Calculated properties

At the r2SCAN+rVV10 level, In$_{2}$AsP (112) (P$\bar{4}$m2) (outermost layer In$_{2}$AsP, subsurface In$_{2}$AsP) shows an average surface stress (f$_{xx}$ + f$_{yy}$)/2 (positive in tension) of 0.5 N/m.

According to r2SCAN meta-GGA, NdYbS$_{3}$ (011) (Cmcm) (outermost layer S, subsurface S, S and Nd$_{2}$Yb$_{2}$) has an average surface stress (f$_{xx}$ + f$_{yy}$)/2 (positive in tension) of 1.1 N/m.

At the r2SCAN meta-GGA level, the (001) surface of Ru3Si (P4/mmm) (ending in half a plane of Si over Ru) shows an average surface stress (f$_{xx}$ + f$_{yy}$)/2 (positive in tension) of 1.9 N/m.

At the r2SCAN meta-GGA level, α-YSF (100) (P4/nmm) (outermost layer YSF, subsurface YSF) shows an average surface stress (f$_{xx}$ + f$_{yy}$)/2 (positive in tension) of 0.7 N/m.